Calculated properties

Crystal, System, Theory, Remark, Peak cross-section of the O K-edge absorption (1st of 4 peaks) [Mb], Peak cross-section of the O K-edge absorption (2nd of 4 peaks) [Mb], Peak cross-section of the O K-edge absorption (3rd of 4 peaks) [Mb], Peak cross-section of the O K-edge absorption (4th of 4 peaks) [Mb]
a-InGaZnO (In:Ga:Zn = 2:3:1), "O atom (neighbours Ga at 1.90 Å (which has 6 O), Ga at 1.93 Å (5 O), In at 2.10 Å (6 O)), melt-quench model no. 2, without defects, 1 eV smearing, energy calibration from the experimental ZnO peak position", r²SCAN with a full core hole, not checked against measurements; a learned potential made the glass, 0.95, 0.71, 0.85, 0.90